When an O vacancy near the interface of amorphous Al2O3 on amorphous SiO2 (4.5 Å into the amorphous SiO2 from interface 2, at a site bonded to 2 Si) is calculated with HSE06 (remark: one site in one model; not converged with the cell's size; this method missed its lab check), the +2/0 CTL referenced to the VBM of amorphous Al2O3 is 2.98 eV, the depth of the (+2/0) defect level below the conduction band edge of amorphous Al2O3 is 2.46 eV, the +2/0 CTL referenced to the VBM of amorphous SiO2 is 3.47 eV and the depth of the (+2/0) defect level below the conduction band edge of amorphous SiO2 is 4.00 eV.